DFT results

Task: estimate the GGA-PBEsol result for Be on Sn's site in rutile SnO2 (P42/mnm) (charge -2, Be relaxed off the site).
Answer: distance from Be to O (the 6th nearest O among the neighbors of Be and of its starting site) 2.59 Å and stretching force constant between Be and O (the 6th nearest O among the neighbors of Be and of its starting site) -1.6 eV/Å²